Computed values

NaBeAlP2 (space group P2/m) | hybrid DFT (HSE06) | computed energy gap: 2.06 eV
rammelsbergite (nickel diarsenide) | DFT (PBE) | computed energy gap: 0.00 eV; vs observed: band gap 0.05 eV (β, rammelsbergite, marcasite type, ceramic, thermal gap, approximate, from data at 400-500 K, resistivity vs temperature)
CsAuO2 (space group Cmcm) | hybrid DFT (HSE06) | computed energy gap: 3.32 eV
Cs2LiMoCl6 (space group R-3) | r2SCAN+U+rVV10 | computed energy gap: 3.08 eV